| Compound | Symmetry | Case | Method | Result |
|---|---|---|---|---|
| ordered Sb2Te0.75Se2.25 | Pm, no. 6 | -1% uniaxial deformation along [010] | PBE+D3(BJ) | maximum first-shell Te–neighbour separation r_max 2.955 Å; mean lateral strain ε_lat 0.317 % |
| ordered W0.25Mo0.75 | P2/m, no. 10 | +4.5% uniaxial deformation along [100] | DFT (PBEsol) | length of lattice vector a 2.835 Å; unit-cell parameter b 4.375 Å; c-axis length 5.137 Å; ρ 12.51 g/cm3; mean NN distance 2.695 Å; min. Mo–1NN distance 2.694 Å |